{"compound": "GaS on MgAl2Se4", "method": "r2SCAN+rVV10 with HSE06 band edges", "CBM of the top layer relative to the bottom layer [eV]": -0.226}
{"compound": "monolayer lanthanum oxychloride stacked on monolayer molybdenum trioxide", "method": "r2SCAN+rVV10 with HSE06 band edges", "CBM of the top layer relative to the bottom layer [eV]": 4.41}
{"compound": "WS2 on PtSeTe", "method": "r2SCAN+rVV10 with HSE06 band edges", "CBM of the top layer relative to the bottom layer [eV]": -0.0415}
{"compound": "monolayer HfSSe stacked on monolayer molybdenum sulfide selenide", "method": "r2SCAN+rVV10 with HSE06 band edges", "CBM of the top layer relative to the bottom layer [eV]": -0.428}
{"compound": "monolayer hafnium diselenide stacked on monolayer phosphorene", "method": "r2SCAN+rVV10 with HSE06 band edges", "CBM of the top layer relative to the bottom layer [eV]": -0.884}
{"compound": "monolayer MoSi₂N₄ stacked on monolayer bismuth telluride", "method": "r2SCAN+rVV10 with HSE06 band edges", "CBM of the top layer relative to the bottom layer [eV]": 1.39}
{"compound": "monolayer MoTeS stacked on monolayer palladium diselenide", "method": "r2SCAN+rVV10 with HSE06 band edges", "CBM of the top layer relative to the bottom layer [eV]": -0.963}
{"compound": "monolayer gallium germanium telluride stacked on monolayer tin monosulfide", "method": "r2SCAN+rVV10 with HSE06 band edges", "CBM of the top layer relative to the bottom layer [eV]": -0.824}